{"formula": "PdNi4 intermetallic", "sg": "R-3m, rhombohedral", "case": "spin-unpolarized", "xc": "DFT (PBE)", "remark": "doubtful: it includes the strain energy of another functional's geometry", "E − E(FM start) [meV per Ni atom]": 68.01}